DFT results

| compound | symmetry | case | method | remark | quadrupole coupling eQVzz/h of ²⁷Al [MHz] | net spin on the atom (in its Voronoi cell) [electrons] |
|---|---|---|---|---|---|---|
| alpha-Al2O3 | R-3c | Ge on Al's site next to Y on Al's site, charge 0, spin 1/2, about C3 symmetry, nucleus: Al with 6 O at 1.84 to 1.99 Å, 3.49 Å from the atom with the most spin, mean of 3 alike | PBEsol on HSE06 geometries | this charge is never the stable one | -3.19 | 0.003 |
| AlN | - | zinc-on-aluminum substitution adjacent to a hafnium-on-aluminum substitution, charge +1, spin 1/2, about Cs symmetry, nucleus: Al with 4 N at 1.87 to 1.90 Å, 1.9 Å from the atom with the most spin | r2SCAN on HSE06 geometries | - | 4.35 | -0.003 |